crystal  space group  system  method  remark  result
YRhGe₂  Immm  CB electrons  r2SCAN+SOC  The undoped crystal's own electrons and holes change the coefficient by 10 μV/K or more up to 10²¹ per cm³ at 300 K, up to 10²¹ at 600 K and up to 10²¹ at 900 K, and the second set's often at heavier doping and lower temperature too. Those values hang on the overlap, and on giving electrons and holes the same relaxation time  (S²σ/τ)_max at T = 300 K 0.32 ×10¹⁰ W/(m K² s); (S²σ/τ)_max at T = 600 K 1.0 ×10¹⁰ W/(m K² s); (S²σ/τ)_max at T = 900 K 1.7 ×10¹⁰ W/(m K² s)
perovskite YGaO₃  Pnma  hole transport  r2SCAN+SOC  -  (S²σ/τ)_max at T = 300 K 18 ×10¹⁰ W/(m K² s); (S²σ/τ)_max at T = 600 K 24 ×10¹⁰ W/(m K² s); (S²σ/τ)_max at T = 900 K 25 ×10¹⁰ W/(m K² s)
K₂(OH)Br  P2₁/m  hole transport  r2SCAN+SOC  The holes are so heavy that they may hop rather than move in bands, which the calculation assumes  (S²σ/τ)_max at T = 300 K 6.2 ×10¹⁰ W/(m K² s); (S²σ/τ)_max at T = 600 K 5.8 ×10¹⁰ W/(m K² s); (S²σ/τ)_max at T = 900 K 4.9 ×10¹⁰ W/(m K² s)
CuGaSeS  Cc  holes  r2SCAN+SOC  The undoped crystal's own electrons and holes change the coefficient by 10 μV/K or more up to 10¹⁸ per cm³ at 900 K, and the second set's often at heavier doping and lower temperature too. Those values hang on the gap, and on giving electrons and holes the same relaxation time. r2SCAN usually makes a gap too narrow. HSE06 gives these bands a gap of 1.72 eV  maximum power factor per unit relaxation time (PF/τ) for Seebeck magnitudes ≥ 100 μV/K at 300 K 8.9 ×10¹⁰ W/(m K² s)
TlClO₄  Pnma  CB electrons  HSE06+SOC  -  maximum power factor per unit relaxation time (PF/τ) for Seebeck magnitudes ≥ 100 μV/K at 300 K 12 ×10¹⁰ W/(m K² s)
Cu₂MgSiSe₂S₂  Fmm2  CB electrons  HSE06+SOC  -  (S²σ/τ)_max at T = 300 K 6.5 ×10¹⁰ W/(m K² s); (S²σ/τ)_max at T = 600 K 24 ×10¹⁰ W/(m K² s); (S²σ/τ)_max at T = 900 K 49 ×10¹⁰ W/(m K² s)
α-cristobalite GeO2  P41212  electrons  r2SCAN+SOC  -  (S²σ/τ)_max at T = 300 K 2.8 ×10¹⁰ W/(m K² s); (S²σ/τ)_max at T = 600 K 7.7 ×10¹⁰ W/(m K² s); (S²σ/τ)_max at T = 900 K 14 ×10¹⁰ W/(m K² s)
ordered Ba₁.₅Sr₀.₅Sn  Ibam  hole transport  r2SCAN+SOC  The undoped crystal's own electrons and holes change the coefficient by 10 μV/K or more up to 10¹⁸ per cm³ at 300 K, up to 10¹⁹ at 600 K and up to 10²⁰ at 900 K, and the second set's often at heavier doping and lower temperature too. Those values hang on the gap, and on giving electrons and holes the same relaxation time. r2SCAN usually makes a gap too narrow. HSE06 gives these bands a gap of 0.28 eV  maximum power factor per unit relaxation time (PF/τ) for Seebeck magnitudes ≥ 100 μV/K at 300 K 2.6 ×10¹⁰ W/(m K² s)